We ran r2SCAN with hybrid band edges on amorphous Al2Ti2O7 on SiGe3 (remark: a learned potential made the glass; this method failed its lab check) and found that its conduction band offset (CBO, the insulator relative to the semiconductor) is 1.042 eV and its valence band offset (VBO, barrier for holes) is 3.712 eV.
When RhSi on Si(111), with N segregation is calculated with DFT (r2SCAN), the interface energy per unit area is 0.69 J m⁻².
We ran r2SCAN+rVV10 with HSE06 band edges on a trigonal MgI₂(0001)/trigonal La₂O₃(011̄1) stack and found that its valence band offset ΔE_v (positive if lower in the substrate) is -0.84 eV and its conduction band offset ΔE_c (positive if lower in the substrate) is -1.97 eV.
When a monoclinic Ta₂O₅(100)/monoclinic SnNb₂O₆(100) stack is calculated with r2SCAN+rVV10 with HSE06 band edges, the valence band offset ΔE_v (positive if lower in the substrate) is -2.83 eV and the conduction band offset ΔE_c (positive if lower in the substrate) is -0.63 eV.
When the Cu(001)/Zr-terminated Zr₂SnC(0001) (211 MAX type) interface is calculated with r2SCAN+rVV10, the work of separation W_sep is 3.68 J m⁻², the work of adhesion (limited to the metal's work of cohesion) is 3.68 J m⁻², the θ_c is 35 degrees and the film–substrate separation is 2.32 Å.
When a 1L MoS₂ channel with an amorphous Mg₀.₆Zr₀.₄O₁.₄ dielectric is calculated with dielectric-dependent PBE0 (remark: a learned potential made the glass; this method failed its lab check), the calculated band gap of the dielectric is 6.017 eV.
When 1L-ZrSeS/1L-WTe₂ is calculated with r2SCAN+rVV10 with HSE06 band edges (remark: unreliable, as it has next to no gap), the conduction band offset ΔE_c (positive if lower in the bottom layer) is -1.122 eV.
When Ge/GaP0.75Sb0.25 on Ge(110) is calculated with HSE06 with spin–orbit coupling, the valence band offset ΔE_v (positive if lower in the second layer) is 0.513 eV, the calculated energy gap of the first layer is 0.716 eV and the calculated energy gap of the second layer is 1.530 eV.